Computed values

formula, space group, method, maximum principal refractive index n_max, average Born effective charge of Bi [e]
tetragonal LiBiTe₂, No. 141, derived from perturbation theory for the dielectric response (r2SCAN), 7.04, 10.36
rhombohedral Bi₂GeTe₄, No. 166, derived from perturbation theory for the dielectric response (r2SCAN), 5.76, 6.45
orthorhombic Pb₃Bi₂Te₆, No. 70, derived from perturbation theory for the dielectric response (r2SCAN), 5.92, 9.85